Computed values

## HfTi2Ru4Al (Pmmm)
DFT (LDA) results
remark: doubtful: it includes the strain energy of another functional's geometry
ΔH<sub>mix</sub> relative to Hf<sub>3</sub>Ru<sub>4</sub>Al (Pmmm) and Ti<sub>3</sub>Ru<sub>4</sub>Al (Pmmm): 25.94 meV/atom